At the r2SCAN+rVV10//rev-vdW-DF2 level, the surface reaction SiHCl3* → SiHCl2* + Cl* on nickel-terminated δ-Ni2Si(100) (axes b < a < c) precovered with 13.4 silicon atoms/nm² (A = 1.05 nm²) (remark: the same calculation in rev-vdW-DF2 missed its lab check on clean surfaces' barriers; the surface itself rearranges) shows an activation energy of the reverse reaction from the separately adsorbed products of 2.39 eV.
At the r2SCAN ΔSCF on r2SCAN+rVV10 geometries level, a Cl atom (bonded to Si, and to Ti of the surface; Cl-Si 2.17 Å, Cl-surface Ti 2.71 Å) of intact adsorbed SiMeCl3 on clean TiN(100) (0.86 nm⁻² coverage) (remark: not checked against measurements; at best metastable, as a reacted form is lower) shows a core-level Cl 2p3/2 binding-energy shift (relative to Cl bonded to Si in gaseous SiMeCl3, after adding the adsorbate-free surface's work function) of -3.39 eV, an initial-state part of the Cl 2p3/2 shift (relative to Cl bonded to Si in gaseous SiMeCl3, after adding the adsorbate-free surface's work function) of -0.87 eV and a final-state (screening) part of the Cl 2p3/2 shift (relative to Cl bonded to Si in gaseous SiMeCl3, after adding the adsorbate-free surface's work function) of -2.52 eV.
According to harmonic transition-state theory on optB88-vdW//rev-vdW-DF2, the surface reaction Ir(cyclo[CCHCHCHCH])(CO)2_ads → Ir(CO)2_ads + cyclo[CCHCHCHCH]_ads on Ir(111) (remark: the same calculation in rev-vdW-DF2 missed its lab check on barriers; an adsorbate's ring lies on the surface, and has nearly left its metal) has a log10 k_fwd (s⁻¹) at 200 °C of 5.7, a log10 k_fwd (s⁻¹) at 300 °C of 7.1 and a log10 k_fwd (s⁻¹) at 400 °C of 8.1.
At the rev-vdW-DF2 level, the band of the antisymmetric Si-H stretch of SiH2 bonded to Cl and Si (one mode per cell) at the reacting site after the step SiH2Cl2(g) → SiH2Cl* + Cl* (at the two atoms of one dimer (bare Si and bare Si)) on otherwise H-terminated Si(001)-2×1 (simulation cell of 2.4 nm²) (remark: not checked against measurements; the product may have lower forms) shows an absolute IR intensity A per cell (E-field perpendicular to the surface) of 3.5 km/mol.
According to hybrid DFT (HSE06), Zn on Ga's site next to a vacancy of As in zinc-blende GaAs (F-43m) (net spin 1 μB at charge +1 and 0 μB at charge 0, in a metastable form at charge 0) (remark: one charge is never the lowest (negative U); such energies were too low in their lab check) has a vertical transition energy for radiative electron capture, initial charge state +1 of 0.52 eV and a vertical photoionization energy for hole emission from charge state +1 of 0.82 eV.
According to r2SCAN on HSE06 geometries, a Ta–O defect pair (Ta_Zr–O_i) in monoclinic zirconia (charge 0, spin 1/2, about C1 symmetry, nucleus: Zr with 7 O at 2.06 to 2.30 Å, 3.12 Å from the atom with the most spin) (remark: this charge is never the stable one; the isotropic part lacks core polarization; in a test radical the isotropic part was over 25% off the all-electron value) has a b(⁹¹Zr) (axial hf coupling, A∥ = a + 2b) of 0.22 MHz.
At the hybrid DFT (HSE06) level, C on Si's site next to Hf on Si's site in β-Si3N4 (P63/m) (charge -1, spin 1/2, about Cs symmetry, nucleus: Hf with 5 N at 2.01 to 2.30 Å, part of the defect, 2.97 Å from the atom with the most spin) (remark: the isotropic part lacks core polarization) shows a smallest-magnitude principal value of the ¹⁷⁷Hf hyperfine tensor of 50.4 MHz, a hafnium-177 hyperfine interaction tensor eigenvalue with the middle absolute value of 52.3 MHz and a ¹⁷⁷Hf A-tensor eigenvalue of largest magnitude of 53.4 MHz.
According to rev-vdW-DF2, an ordered monolayer of the thiol C12H26S (R-SH → RS* + ½ H2, R = dodecyl) on bare Re(0001) (3.81 molecules per nm², 1 per cell) (remark: not checked against measurements) has an average reaction energy per adsorbate (uncoated surface and gas as reference, negative = favourable) of -3.10 eV, an energy change per unit area on reaction of the gas with the uncoated surface (negative if energy is released) of -11.8 eV/nm² and a work function of the bare surface of 5.28 eV.
At the LC-ωPBE-D3(BJ)/SMD//B3LYP-D4 level, the aqueous Si-N bond-breaking etch reaction between two HF molecules and the SiF3-N(SiH3)2 cluster model of SiN_x (with 3 extra waters treated explicitly, 1 mol L⁻¹ preassembled etchant, via an associative path other than the lowest path identified) (remark: this method missed its lab check; ωB97M-V's Si-N barriers are far below those from measured etch rates) shows a largest free energy barrier at 25 °C measured from the reactants or any preceding minimum of 42.6 kJ mol⁻¹.
According to r2SCAN+rVV10, a shorted capacitor of polar (Pca21) ZrO2 (111) between Ru(0001) electrodes (6 cation planes thick, hcp Ru strained to fit the film, abrupt single-domain model, polarization counted from cubic fluorite, polarized from bottom to top, with one O vacancy just above cation plane 4 from the bottom (by its place in the cubic fluorite), on a site that is fourfold in the bulk, one per 46 Å², neutral cell) (remark: not checked against measurements) has a vacancy creation energy referred to O2 at 0 K, with no correction of 6.38 eV, a number of electrons accepted from the defect by the atoms of the bottom electrode itself, from Bader charge analysis of 0.02 and a ΔNe (Bader, defect to top electrode's own atoms) of 0.06.
According to LAK on r2SCAN geometries, a Zn atom (bonded to 4 O; 2.35 Å from the defect) at an O vacancy (charge 0; the missing O was bonded to 1 In and 3 Zn; nearest metals Zn at 1.9 Å, In at 2.2 Å, Zn at 2.3 Å, Zn at 2.3 Å and In at 3.3 Å) in amorphous In-Zn-O with In:Zn = 2:1 (remark: such values missed their lab check; a learned potential made the glass; includes a lasting rearrangement of the glass) has an electric quadrupole interaction constant C_Q(⁶⁷Zn) of 23.9 MHz.
At the optB88-vdW//rev-vdW-DF2 level, tmm adsorbed on Hf/N-terminated HfN(100) (tmm: trimethylenemethane) (remark: the same calculation in rev-vdW-DF2 missed its lab check) shows a ΔE_form (ref. CH4(g) and H2(g)) of 2.09 eV.
According to rev-vdW-DF2, atomic H on the Si/Ti-terminated C54-TiSi2(131) surface (axes a < b < c, 1.4 H atoms/nm², most stable site) has a max. host atom displacement of 0.16 angstrom and a host-lattice strain energy of 0.19 eV.
According to r2SCAN ΔSCF on r2SCAN+rVV10 geometries, a Zn atom (bonded to 3 O of the surface) of the adsorbed product of the step O-H* + O-ZnEt* → (O)2Zn* + C2H6 (earlier: ZnEt2 binds at O-H and loses Et as C2H6) on OH-terminated amorphous InGaZnO4 (6.9 OH nm⁻²) (0.86 nm⁻² coverage) (remark: its lab check passed, but had no case like this; one small patch, and a learned potential made the glass; the surface is metastable, as it has a lower form; its calibration, in a metal, may not carry over; the product may have lower forms) has a binding energy Eb of the zinc 2p3/2 level with respect to the vacuum level of the surface without adsorbates (calibrated to one measured line) of 1027.26 eV.
According to a mean-field microkinetic model on optB88-vdW//rev-vdW-DF2 (worse than guessing on published processes), thermal ALD growth of Ni2Al3 on the aluminum-terminated (10-11) surface of Ni2Al3 by alternating exposures to Ni(CO)4 (first) and Al(CH3CH(CH2)CH3)3 (second) (doses: 10 Pa for 2 s then 100 Pa for 10 s, with 5 s purges) (remark: this model missed its lab check; growth from the precursor alone may be false; the model has no sink for the precursor's carbon, so any that stays limits growth; unlimited, CVD-like growth from an endless supply of gas, with solid C favoured; the amount may depend on the film's assumed reach; the co-reactant alone keeps depositing its own metal; not yet steady) has a net Al growth per cycle at 400 °C of 7900 atoms/nm² and a net Ni growth per cycle at 400 °C of 3700 atoms/nm².
At the LAK + Landauer transport level, Ta at the Σ7(321)[-111] symmetric tilt GB in fcc Cu (on Cu sites, solute coverage 1.05 atoms/nm²) (remark: the same calculation in r2SCAN missed its lab check on pure metals' clean boundaries; may not be converged) shows a ΔRA relative to the clean boundary of 0.178 fΩ m², a specific resistance (resistance × area) of 0.340 fΩ m², a mean electron reflection probability of 28.0 % and an area-normalised Landauer conductance, G/A of 0.8224 ×10¹⁵ S/m².